Calculations on an O atom (bonded to 1 In, 1 Ga and 2 Zn at 1.94 to 2.15 Å) in amorphous InGaZnO4 (cooled at 3 K/ps) (defect-free, quenched sample 3) with r²SCAN with semicore states (remark: such values missed their lab check; a learned potential made the glass) yield a ¹⁷O quadrupolar coupling constant C_Q of 2.83 MHz.